rhombohedral Ba₃LaLu₂ScO₉ [R3]
functional: r²SCAN
bulk modulus B_0: 111 GPa

orthorhombic BaAl₂Si₂ [Pnma]
functional: r2SCAN+rVV10
E_form: -0.38 eV atom⁻¹